Calculated properties

Formula & System & Functional & Remark & N-H bond length, charge state -1 [Å] & N-H stretch harmonic vibrational frequency in the -1 charge state [cm⁻¹] & Anharmonic N–H stretching frequency, charge state -1 [cm⁻¹] & Harmonic vibrational frequency of the N-D stretch, charge -1 [cm⁻¹] & Anharmonic N-D stretch wavenumber at charge state -1 [cm⁻¹] \\
\hline
Ga vacancy with added 2 H near the interface of Al$_{2}$O$_{3}$ on GaN(0001) & interface 1 (Al$_{2}$O$_{3}$ on Ga-polar GaN(0001)), 3.4 Å into the GaN & r2SCAN meta-GGA & one site in one model; this method missed its lab check & 1.027 & 3319 & 3140 & 2425 & 2329 \\